Simulation summary

orthorhombic Cr2SnTeO8 [Cmmm]; HSE06; theoretical band gap: 3.02 eV
triclinic AsSe2S [P1]; r²SCAN; theoretical band gap: 1.38 eV
trigonal Bi4GeTe7 [P-3m1]; HSE06; theoretical band gap: 1.01 eV [measured: band gap = 0.21 eV (electrical resistivity)]
Tl2ZnCl8 [C2/m]; HSE06; theoretical band gap: 2.99 eV
triclinic Ag4CrIr3(SO4)8 [P-1]; r2SCANh; theoretical band gap: 2.89 eV
monoclinic Bi8V7MoO32 [C2]; HSE06; theoretical band gap: 1.38 eV
tetragonal Sc20Si4NS16 [P-4], no spin; r²SCAN; theoretical band gap: 0.00 eV
trigonal FeGa15Si16O48 [P31m]; HSE06; theoretical band gap: 2.80 eV
orthorhombic InAl2N3 [Cmc2_1]; an optimally tuned hybrid with spin-orbit coupling; theoretical band gap: 3.86 eV
triclinic NaV3O7 [P1]; r2SCANh; theoretical band gap: 1.78 eV
Ba4TiN4 [P-1]; HSE06; theoretical band gap: 1.67 eV
orthorhombic LiCuMnCl4 [Imma]; r2SCAN+U+rVV10; theoretical band gap: 2.44 eV
monoclinic ordered NiSn0.25Ge0.75 [P2_1/m]; r²SCAN; theoretical band gap: 0.00 eV
tetragonal ordered ZnTe0.5S0.5 [I-42d]; r²SCAN; theoretical band gap: 2.00 eV [measured: ZnTe0.5S0.5 (alloy): band gap = 2.36 eV]
zircon (ZrSiO4); HSE06; theoretical band gap: 6.49 eV [measured: band gap = 6.5 eV (body-centred tetragonal, approximate experimental value)]
orthorhombic GeTe [Cmcm]; HSE06; theoretical band gap: 0.00 eV [measured: GeTe (R3m): optical gap = 0.8 eV (crystalline, approximate absorption edge, probably Burstein-shifted above the true gap)]
tetragonal RhPdPb4 [I422]; PBEsol; theoretical band gap: 0.00 eV
monoclinic AgCuSe2 [C2/m]; HSE06; theoretical band gap: 0.00 eV
monoclinic HoIn15Sb16 [Cm], no spin; r2SCAN+rVV10 (remark: 4f levels left out); theoretical band gap: 0.26 eV
orthorhombic Cs2BiSb2 [Fmmm]; r2SCANh; theoretical band gap: 0.66 eV
TiSn7O16 [C2]; r2SCANh; theoretical band gap: 3.62 eV
monoclinic In7RuV8O32 [C2/m]; HSE06; theoretical band gap: 2.16 eV
cubic SmPd3Se4 [Pm-3n]; r²SCAN (remark: 4f levels left out); theoretical band gap: 0.00 eV
orthorhombic InSbTe3 [Pnma]; G0W0 with spin-orbit coupling; theoretical band gap: 0.81 eV